First-principles data

When RhRuZrSc (P4mm, no. 99) is calculated with DFT-LDA, the calculated band gap is 0.00 eV.
When NiScSi (P-62m, no. 189) is calculated with HSE, the calculated band gap is 0.00 eV.
Experimentally, AlZr2 (phase not stated) has a band gap of 0 eV (metallic, no gap). When B82-AlZr2 (P63/mmc, no. 194) is calculated with HSE, the calculated band gap is 0.00 eV.
When Sr3Ca3Pt3Ag2Au (C2) is calculated with HSE, the calculated band gap is 0.00 eV.
When SnTi3O8 (C222, no. 21) is calculated with GW (G₀W₀@HSE06), the calculated band gap is 4.48 eV.
We ran GLLB-SC on Al2Ca3As4 (C2/c, no. 15) (under biaxial strain of +2.4% in the (010) plane) and found that its calculated band gap is 2.41 eV.
We ran DD-RSH-CAM on Ag2CaBaTe2F2 (P4mm, no. 99) and found that its calculated band gap is 2.67 eV.
We ran HSE on Al3InAg (I4mm, no. 107) and found that its calculated band gap is 0.00 eV.
We ran MS2 on WVS3Se (P3m1) (+1.5% biaxial strain in the (0001) plane) and found that its calculated band gap is 0.00 eV.
When MnCa2I6 (P-31m, no. 162) is calculated with r²SCAN+rVV10+SOC, the calculated band gap is 2.78 eV.
We ran HSE on Al2Ga3TlAs6 (P3m1, no. 156) (lattice parameters set to TlGa3Al2P6 values) and found that its calculated band gap is 0.91 eV.
We ran HISS on NbTi5C3N3 (P3m1, no. 156) and found that its calculated band gap is 0.00 eV.
We ran DFT-LDA on AlNbO4 (Cmmm) (+3% uniaxial strain along [100]) and found that its calculated band gap is 1.31 eV.
When TlGa5InSb7 (R3m, no. 160) is calculated with HSE, the calculated band gap is 0.00 eV.
We ran HSE on Ga4PAsSb2 (Pmm2, no. 25) and found that its calculated band gap is 0.71 eV.
As measured, unstrained AgAlSe2 (chalcopyrite, I-42d) has a band gap of 2.55 eV. We ran HSE on chalcopyrite silver aluminum selenide (under uniaxial strain of +2% in the [100] direction, other dimensions fixed) and found that its calculated band gap is 2.26 eV.
In the lab, LiInS2 (Pna21) shows a band gap of 3.6 eV. We ran GW (G₀W₀@r²SCAN) on chalcopyrite lithium thioindate and found that its calculated band gap is 3.80 eV.
We ran SCAN0 on Cd3MgS3Se (P3m1, no. 156) (under biaxial strain of +1.2% in the (0001) plane) and found that its calculated band gap is 2.93 eV.
When BiLiCs2Cl6 (Fm-3m, no. 225) is calculated with r²SCAN, the calculated band gap is 4.08 eV.
We ran MN15 on Hg4CdMgTe6 (P3m1, no. 156) (+1.5% biaxial strain in (0001), no Poisson relaxation) and found that its calculated band gap is 1.09 eV.
When HgCu2SiS4 (I-42m, no. 121) is calculated with HSE, the calculated band gap is 1.58 eV.
We ran GGA-PBEsol on Al3InP4 (P-43m, no. 215) and found that its calculated band gap is 1.63 eV.
When Pb4S6SeTe (R3m, no. 160) is calculated with LAK, the calculated band gap is 0.00 eV.
When Al2GeS (I-42d, no. 122) is calculated with PBE0+SOC, the calculated band gap is 2.43 eV.